First-principles data

At the ωB97M-V/SMD//B3LYP-D4 level, the first intermediate in the aqueous oxidation of the Si-As bond of SiH2(OH)-AsH2 (a cluster model of arsenic-doped silicon) by peracetic acid (3 further explicit waters, etchant at 1 mol/L, multistep oxidation; at this point: with the bond whole after the oxidant has split) shows a Si-As Wiberg bond order (bond to the leaving group) of 0.78, an intrinsic atomic orbital charge on the central Si of 1.03 e and an intrinsic atomic orbital charge on the leaving As of 0.91 e.